Calculated properties

scheelite-type SrZnF4 / DFT-r2SCAN / average electron effective mass 0.57 mₑ
BaSrNiGe (R3m) / r²SCAN+rVV10 / minimum Ni–Ge interatomic distance 2.45 Å / minimum Sr–Ge interatomic distance 3.16 Å / minimum Ba–Ni interatomic distance 3.26 Å
La2ZnGa3 (Fmmm) / DFT-r2SCAN / Bader partial charge averaged over La sites 1.48 e / Bader partial charge averaged over Zn sites -0.53 e / Bader partial charge averaged over Ga sites -0.81 e
BaMg2Sn2 (P4/nmm) / DFT-r2SCAN / Ba 5d partial density of states at the Fermi level per eV per Ba atom 0.14 / Sn 5s partial density of states at the Fermi level per eV per Sn atom 0.033 / Sn 5p partial density of states at the Fermi level per eV per Sn atom 0.41
C20H22Cl2CuN2O2 (P-1) / DFT-HSE06 / computed Eg^dir 2.98 eV
BaSr2Sb2 (P-3m1) / r²SCAN+rVV10 shifted to the HSE06 gap / n(0) 2.66 / high-frequency dielectric constant ε∞ 7.10 / RI at 589 nm 3.40 / zero-frequency electronic birefringence Δn(0) 0.035 / birefringence Δn at 589 nm 0.082 / photon energy at which the direct absorption coefficient reaches 1 μm⁻¹ 2.13 eV
huntite-type LaSc3(BO3)4 / DFT-HSE06 / computed band-gap energy 6.38 eV
Ta2Te3 (P2_1/m) / r²SCAN+rVV10 / bare plasma frequency ωpl 1.78 eV / vF,rms 3.24 ×10⁵ m/s / interconnect figure of merit ρλ 53.6 ×10⁻¹⁶ Ω m² / minimum plasma frequency 1.23 eV / largest principal value of ωp 2.52 eV / product of resistivity and electron mean free path along the most favourable axis 29.4 ×10⁻¹⁶ Ω m²
ScZr2Ni9 (R-3m) / DFT-r2SCAN / worst-axis ρ0λ 18.4 ×10⁻¹⁶ Ω m² / transport spin polarization -2 %
La3Pt4Al7 (C2/m) / DFT-r2SCAN / worst-axis ρ0λ 36.5 ×10⁻¹⁶ Ω m²
NpNi2Ge2 (I4/mmm) / DFT-r2SCAN / mean Np Bader volume 20.5 Å3 / mean Ni Bader volume 13.2 Å3 / mean Ge Bader volume 16.9 Å3
BaPdPt2 (R-3m) / DFT-r2SCAN / worst-axis ρ0λ 78.7 ×10⁻¹⁶ Ω m²